Task: estimate the HSE06 result for the (010) ordered In₀.₆Ga₀.₄As₀.₈Sb₀.₂ surface [Cm, #8] (4.2 Å slab).
Answer: E_surf 0.42 J/m^2

Task: estimate the BEEF-vdW result for the zirconium gallium carbide Zr₁₀Ga₆C [P-31m, #162] (remark: doubtful: it includes the strain energy of another functional's geometry).
Answer: ΔHf -0.59 eV/atom

Task: estimate the r²SCAN+D3(BJ) result for a 2D form of cadmium aluminum chloride CdAlCl₄ [P-1, #2] (2-layer).
Answer: cleavage energy 0.17 J/m^2

Q: What does PBEsol give for the (001) surface of Nb11W [Immm] (9.8 Å film)?
A: The computed energy gap is 0.00 eV.

Task: estimate the MACE-MPA-0 (machine-learned potential) result for InGa₂N₂As [Imm2, #44] (remark: doubtful: it relaxed to a cell whose proportions differ from the given one's by over 8%).
Answer: V/N 16.4 A^3/atom

Q: What does HSE06 give for the (110) surface of TaPtAl [F-43m] (10.6 Å film)?
A: The computed energy gap is 0.00 eV.

Task: estimate the r2SCAN result for a neutral yttrium vacancy (site 1 of 2) in NaYO₂ (sodium yttrium oxide) [C2/c, #15] (pure-element reservoirs, 32-atom supercell).
Answer: formation enthalpy 13.77 eV

Task: estimate the PBEsol result for a ruthenium-on-rhodium substitution in RhIn₂ intermetallic [P4/mmm, #123] (on 1 of 8 sublattice sites).
Answer: D(E) averaged from about 0.4 eV below to about 0.4 eV above EF 0.481 states/eV per atom

Q: What does HSE06 give for Hf2TiO6 [P42/mnm]?
A: The ΔHf is -3.45 eV/atom.

Task: estimate the r2SCAN result for a boron-on-carbon substitution (site 1 of 2) in K₃ReC₄N₄O₂ [P-1, #2] (on 1 of 8 sublattice sites).
Answer: total spin magnetic moment of the cell 1 Bohr magnetons and highest spin moment of any atom 0.288 Bohr magnetons

Task: estimate the r2SCAN result for the (100) Ca₂CdAsBi surface [Cmc2₁, #36] (8.9 Å slab).
Answer: IP 3.78 eV

Task: estimate the PBEsol result for a lead-on-antimony substitution in barium lanthanum palladium antimonide BaLaPd₂Sb₂ [P-3m1, #164] (on 1 of 8 sublattice sites) (remark: doubtful).
Answer: substitution energy 1.21 eV